| compound | symmetry | case | functional | defect electron-phonon coupling strength (Huang-Rhys S) | RT width of the acceptor PL band [eV] |
|---|---|---|---|---|---|
| orthorhombic BaGeN2 | Pbca | Ga_Ge center | the study of a defect (r²SCAN, along one configuration coordinate) | 8.5 | 0.423 |
| orthorhombic KAlO2 (potassium aluminate) | Pbca | Be_Al center | the study of a defect (r²SCAN, along one configuration coordinate) | 16.6 | 0.76 |
| beta-Zn2V2O7 | C2/m | Si on V's site | the study of a defect (r²SCAN, along one configuration coordinate) | 18.6 | 0.673 |
| monoclinic Br2NbS2 | C2/m | Zr_Nb center | the study of a defect (r²SCAN+rVV10, along one configuration coordinate) | 9.3 | 0.30 |